formula, symmetry, case, theory, result
rhombohedral As2Ga3InN2(11-20) surface, "R3m, rhombohedral", 5.4 Å slab, HSE06, electron affinity 4.25 eV
AgBiSb2Te4, I4/mmm, -, MACE-MPA-0 (machine-learned potential), bulk modulus 42 GPa